amorphous InGaZnO4 (cooled at 3 K/ps), Ga atom (bonded to 4 O; 3.81 Å from the defect) at an O vacancy (charge 0; the missing O was bonded to 1 In and 2 Ga; nearest metals Ga at 1.5 Å, Ga at 1.7 Å, In at 2.4 Å, In at 3.2 Å and Ga at 3.6 Å) by r²SCAN (remark: such values missed their lab check; a learned potential made the glass) => quadrupole coupling C_Q of ⁷¹Ga 27.0 MHz, field-gradient asymmetry η 0.43